{"formula": "tetragonal YLaBC2", "sg": "I4mm, no. 107", "case": "(100) face, 11.2 Å film", "xc": "hybrid DFT (HSE06)", "remark": "doubtful: it includes the strain energy of another functional's geometry", "surface energy γ [J m-2]": 1.39}